Q: What does HSE06 give for the (100) face of ordered Ga0.6Al0.4P (Imm2) (3.9 Å thick film)?
A: The surface energy σ is 0.7 J/m^2.

Q: What does HSE06 give for the (110) face of Zn4Ca5Ge (P4/mmm) (5.1 Å thick film) (remark: doubtful: it includes the strain energy of another functional's geometry)?
A: The surface energy σ is 0.6 J/m^2.

Q: What does HSE06 give for the (10-10) face of ZnMn2C (P63/mmc) (4.9 Å thick film) (remark: doubtful: it includes the strain energy of another functional's geometry)?
A: The surface energy σ is 1.4 J/m^2.

Task: estimate the r²SCAN+SOC result for the (001) surface of Pt2Cu (Cmcm) (3.9 Å film).
Answer: surface energy σ 2.1 J/m^2

Q: What does PBEsol give for the (010) face of ordered Sn0.4Si0.2Ge0.4 (C2/m) (5.7 Å thick film)?
A: The surface energy σ is 0.6 J/m^2.

Task: estimate the HSE06 result for the (100) face of Ti2CoGe2 (P4/mbm) (6.1 Å thick film) (remark: doubtful: it includes the strain energy of another functional's geometry).
Answer: surface energy σ 1.8 J/m^2

Task: estimate the PET-MAD-S 1.6 (machine-learned potential) result for the (010) face of Al5CuRh6 (Cmmm) (12.6 Å thick film).
Answer: surface energy σ 2.3 J/m^2

Q: What does AM05 give for the (10-10) face of Ga2Ti6As (P-62m) (12.1 Å thick film) (remark: doubtful: it includes the strain energy of another functional's geometry)?
A: The surface energy σ is 2.4 J/m^2.